## ligand redistribution SiH(CH₃)₃(g) + SiH₂Cl₂(g) → SiCl(CH₃)₃(g) + SiH₃Cl(g)
ωB97X-D3(BJ) results
entropy change from separated reactants to the transition state on the singlet potential energy surface at 298 K and 1 bar: -160.8 J/(mol K)
ZPE(TS) − ΣZPE(isolated reactants) for the singlet path: 4.1 kJ mol⁻¹

## WOCl₄ + HI → WOCl₃I + HCl (gas-phase protonolysis)
ωB97X-D3(BJ) results
entropy change from separated reactants to the transition state on the singlet potential energy surface at 298 K and 1 bar: -146.9 J/(mol K)
ZPE(TS) − ΣZPE(isolated reactants) for the singlet path: -1.6 kJ mol⁻¹

## the gas-phase abstraction RhH(CO)4 + H → Rh(CO)4 + H2
ωB97X-D3(BJ) results
Δ‡S at 298 K and 1 bar (doublet PES, referenced to separated reactants): -80.9 J/(mol K)
ZPE(TS) − ΣZPE(isolated reactants) for the doublet path: -0.4 kJ mol⁻¹

## gas-phase reaction RuO4 + Si(OH)(OSiH3)3 → RuO3(OSi(OSiH3)3)(OH), second reactant: a molecular model of a lone silanol; surface modeled: silica
ωB97X-D3(BJ) results
entropy change from separated reactants to the transition state on the singlet potential energy surface at 298 K and 1 bar: -170.6 J/(mol K)
ZPE(TS) − ΣZPE(isolated reactants) for the singlet path: -5.2 kJ mol⁻¹

## HfF₄ + HI → HfF₃I + HF (gas-phase protonolysis)
ωB97X-D3(BJ) results
entropy change from separated reactants to the transition state on the singlet potential energy surface at 298 K and 1 bar: -130.3 J/(mol K)
ZPE(TS) − ΣZPE(isolated reactants) for the singlet path: -0.1 kJ mol⁻¹

## gas-phase abstraction TiCpCl3 + H → TiCpCl2 + HCl
ωB97X-D3(BJ) results
Δ‡S at 298 K and 1 bar (doublet PES, referenced to separated reactants): -96.7 J/(mol K)
ZPE(TS) − ΣZPE(isolated reactants) for the doublet path: 2.2 kJ mol⁻¹

## the gas-phase reaction Al(CH3CH(CH3)O)(CH3)2 + SiH(OSiH3)3 → Al(Si(OSiH3)3)(CH3CH(CH3)O)(CH3) + CH4, second reactant: a molecular model of a hydride; surface modeled: silica
ωB97X-D3(BJ) results
remark: another of the model's groups binds in the highest saddle, which may lie too low
entropy change from separated reactants to the transition state on the singlet potential energy surface at 298 K and 1 bar: -221.5 J/(mol K)
ZPE(TS) − ΣZPE(isolated reactants) for the singlet path: -1.0 kJ mol⁻¹

## gas-phase abstraction Ir(EtCp)(cod) + OH → Ir(cyclo[CH2CH2CHCHCH2CHCHCH])(EtCp) + H2O, cod: 1,5-cyclooctadiene
ωB97X-D3(BJ) results
Δ‡S at 298 K and 1 bar (doublet PES, referenced to separated reactants): -141.5 J/(mol K)
ZPE(TS) − ΣZPE(isolated reactants) for the doublet path: -1.3 kJ mol⁻¹

## gas-phase reaction Ru(C2H5)Cp(CO) + Si(NH2)4 → RuH(NHSi(NH2)3)(C2H5)Cp(CO), second reactant: a molecular model of an amino group; surface modeled: silicon nitride
ωB97X-D3(BJ) results
entropy change from separated reactants to the transition state on the singlet potential energy surface at 298 K and 1 bar: -177.7 J/(mol K)
ZPE(TS) − ΣZPE(isolated reactants) for the singlet path: -2.0 kJ mol⁻¹

## the gas-phase reaction Si(CH3)3(NHSi(CH3)3) + Si(OH)3(Si(OH)3) → Si(CH3)3(Si(OH)3) + Si(CH3)3(NHSi(OH)3), second reactant: a molecular model of an oxygen vacancy, which is an Si-Si bond; surface modeled: silica
ωB97X-D3(BJ) results
entropy change from separated reactants to the transition state on the singlet potential energy surface at 298 K and 1 bar: -259.1 J/(mol K)
ZPE(TS) − ΣZPE(isolated reactants) for the singlet path: 18.6 kJ mol⁻¹

## gas-phase abstraction Ir(acac)(CO)2 + NH2 → Ir(CH3C(O)CHC(CH2)O)(CO)2 + NH3, acac: acetylacetonate
ωB97X-D3(BJ) results
Δ‡S at 298 K and 1 bar (doublet PES, referenced to separated reactants): -133.5 J/(mol K)
ZPE(TS) − ΣZPE(isolated reactants) for the doublet path: -1.9 kJ mol⁻¹

## gas-phase reaction MoCl5 + Si(OH)(NH2)3 → Mo(OSi(NH2)3)Cl4 + HCl, second reactant: a molecular model of a silanol on nitride; surface modeled: silicon nitride
ωB97X-D3(BJ) results
Δ‡S at 298 K and 1 bar (doublet PES, referenced to separated reactants): -185.8 J/(mol K)
ZPE(TS) − ΣZPE(isolated reactants) for the doublet path: -11.8 kJ mol⁻¹